1. RbKCu₄Cl₄I₂ [Pm, No. 6], +4.5% biaxial strain in the (100) plane: optB88-vdW CBM effective mass 0.36 m_0
2. C10H6As4Te4 [Fmmm]: r2SCAN+D3(BJ) m_h* (harmonic average over directions) 0.850 m_0
3. Lu₂SeO₅ [Aem2, No. 39], on the lattice of Bi2SeO5: DD-RSH-CAM theoretical band gap 7.21 eV
4. W₂Mn₄GeSi [P4/mmm, No. 123]: r2SCAN lowest q = 0 optical phonon frequency ν_opt (minus sign if imaginary) 124.8 cm^-1
5. Bi3TiAl2O9 [P-3m1]: r2SCAN cell volume per atom 11.2 Å^3/atom
6. Co₄Ag₃ [R-3m, No. 166], -1.5% uniaxial strain along [11-20]: PET-OMat-S (machine-learned potential) cell volume per atom 13.9 Å^3/atom
7. BaSrCa₂Zn₂N₄ [Amm2, No. 38]: PBEsol+D3(BJ) theoretical band gap 0.50 eV
8. MnB [I4₁/amd, No. 141]: PBEsol near-Fermi-level density of states (DOS, window half-width ≈ 0.2 eV) 0.722 states/eV per atom, spin polarization ratio near the Fermi energy 19.68 %, Voigt–Reuss–Hill shear modulus 181.3 GPa, Young's modulus E in the Hill approximation 443.1 GPa, stiffness matrix element C11 404.2 GPa, stiffness matrix element C12 175.7 GPa